DFT results

Hf₂Sb₃Zn(001) surface (No. 115) by r2SCAN -> fluorine adsorption energy calculated with the r²SCAN functional -1.041 eV